Computed values

When a surface Mo atom (bonded to 10 Mo, and to 2 C of the adsorbate; 0.2 Å above the adsorbate-free surface's top heavy atom) beside intact adsorbed benzotriazole on bare Mo(110) slab (0.89 nm⁻² coverage) is calculated with r2SCAN+rVV10, the Mo-Mo bond length (min) is 2.69 angstrom, the maximum bond distance r<sub>max</sub>(Mo–Mo) is 3.24 angstrom, the minimum Mo–C bond distance to the adsorbed species is 2.25 angstrom and the max. Mo-C bond length (substrate-adsorbate) is 2.58 angstrom.